trigonal HfZrNbTe6 [P3m1] was studied in rVV10, where its lowest zone-center optical phonon frequency (negative if imaginary) equals 20.39 cm^-1.

Within HSE06, tetragonal ZrRhAl2 [P4/mmm] is found to have a density of states within about 0.2 eV of the Fermi energy of 0.506 states/eV per atom and an average vF of 5.206 10⁵ m/s.